Calculations on NbTaC (P-3m1, no. 164) (+1.5% biaxial (11-20) strain at constant perpendicular cell length) with r2SCAN yield an energy relative to the unstrained cell of 11.47 meV/atom and a mean in-plane stress, positive in tension of 8.409 GPa.

Calculations on HfZr3Se8 (P-3m1) (+1.5% biaxial strain in the (0001) plane) with MACE-MPA-0+D3(BJ) (machine-learned potential) yield an energy relative to the unstrained cell of 4.104 meV/atom and a mean in-plane stress, positive in tension of 1.741 GPa.